According to rev-vdW-DF2, O2 adsorbed on (0001)-oriented ruthenium after prior adsorption of 1.3 C₅H₅ groups per nm² (cell cross-section 1.59 nm^2) (remark: an adsorbed state may be short-lived; it may split as it lands) has a shortest bond from adsorbate O to surface Ru of 1.96 Å and a O-O bond length within the adsorbate of 1.49 Å.